Computed values

Within r2SCAN+rVV10 and r2SCAN, Ba4CaTe5 (R-3m) is found to have an average longitudinal optical (LO) phonon energy of 19 meV. Within r2SCAN meta-GGA, Zr3Sr2O8 (C2/m, monoclinic) is found to have an average longitudinal optical (LO) phonon energy of 70 meV. Within r2SCAN meta-GGA, ZrOSe (P213) is found to have an average longitudinal optical (LO) phonon energy of 51 meV. Within r2SCAN meta-GGA, ZnLi2GeO4 (Pmn21, orthorhombic) is found to have an average longitudinal optical (LO) phonon energy of 78 meV. gamma′-V2O5 was studied in r2SCAN meta-GGA, where its average longitudinal optical (LO) phonon energy equals 86 meV. ZnSr2SbAs (Cmc21, orthorhombic) was studied in r2SCAN+rVV10 and r2SCAN, where its average longitudinal optical (LO) phonon energy equals 20 meV. TbCsS2 (P63/mmc, hexagonal) was studied in r2SCAN+rVV10 and r2SCAN, where its average longitudinal optical (LO) phonon energy equals 33 meV. CuPS3 (C2/m, monoclinic) was studied in r2SCAN meta-GGA, where its average longitudinal optical (LO) phonon energy equals 43 meV. SrAg2SnS4 (I222) was studied in r2SCAN meta-GGA, where its average longitudinal optical (LO) phonon energy equals 22 meV. BeSe (P42/mnm, tetragonal) was studied in r2SCAN meta-GGA, where its average longitudinal optical (LO) phonon energy equals 69 meV. ordered MgSe0.5S0.5 (P3m1, trigonal) was studied in r2SCAN meta-GGA, where its average longitudinal optical (LO) phonon energy equals 47 meV. RhMnTiSi (F-43m, cubic) was studied in r2SCAN meta-GGA, where its average longitudinal optical (LO) phonon energy equals 49 meV. double perovskite NbScBa2O6 was studied in r2SCAN meta-GGA, where its average longitudinal optical (LO) phonon energy equals 76 meV. Within r2SCAN+rVV10 and r2SCAN, Ba4Sb2O (I4mm) is found to have an average longitudinal optical (LO) phonon energy of 21 meV. In2Te5 (I4/m, tetragonal) was studied in r2SCAN+rVV10 and r2SCAN, where its average longitudinal optical (LO) phonon energy equals 18 meV. Within r2SCAN meta-GGA, BiCu3S3 (P212121) is found to have an average longitudinal optical (LO) phonon energy of 21 meV. Within r2SCAN+rVV10 and r2SCAN, 2H-SnS2 is found to have an average longitudinal optical (LO) phonon energy of 37 meV. Within r2SCAN+rVV10 and r2SCAN, alpha-BeCl2 (Ibam) is found to have an average longitudinal optical (LO) phonon energy of 77 meV. Within r2SCAN+rVV10 and r2SCAN, chalcopyrite GaLiTe2 (I-42d, tetragonal) is found to have an average longitudinal optical (LO) phonon energy of 28 meV. Y5La11O24 (C2, monoclinic) was studied in r2SCAN meta-GGA, where its average longitudinal optical (LO) phonon energy equals 66 meV. SiP (R-3m, rhombohedral) was studied in r2SCAN+rVV10 and r2SCAN, where its average longitudinal optical (LO) phonon energy equals 62 meV. MgZnSe2 (R3m) was studied in r2SCAN+rVV10 and r2SCAN, where its average longitudinal optical (LO) phonon energy equals 35 meV. CrCa2N3 (P-1, triclinic) was studied in r2SCAN meta-GGA, where its average longitudinal optical (LO) phonon energy equals 54 meV. NbTaO5 (Cc, monoclinic) was studied in r2SCAN meta-GGA, where its average longitudinal optical (LO) phonon energy equals 82 meV. Within r2SCAN meta-GGA, CaBaSi (Pnma, orthorhombic) is found to have an average longitudinal optical (LO) phonon energy of 25 meV. Within r2SCAN+rVV10 and r2SCAN, YBaSe2F (P4/mmm, tetragonal) is found to have an average longitudinal optical (LO) phonon energy of 23 meV. HfNiGe (F-43m) was studied in r2SCAN meta-GGA, where its average longitudinal optical (LO) phonon energy equals 34 meV. KAuSe (Cmcm) was studied in r2SCAN+rVV10 and r2SCAN, where its average longitudinal optical (LO) phonon energy equals 16 meV. Within r2SCAN meta-GGA, Al2CaS4 (Fddd, orthorhombic) is found to have an average longitudinal optical (LO) phonon energy of 39 meV. defect chalcopyrite In2ZnSe4 was studied in r2SCAN+rVV10 and r2SCAN, where its average longitudinal optical (LO) phonon energy equals 25 meV. Within r2SCAN+rVV10 and r2SCAN, ZnBa2S3 (Pnma, orthorhombic) is found to have an average longitudinal optical (LO) phonon energy of 32 meV. Ga3PSe3 (Pmn21, orthorhombic) was studied in r2SCAN meta-GGA, where its average longitudinal optical (LO) phonon energy equals 28 meV.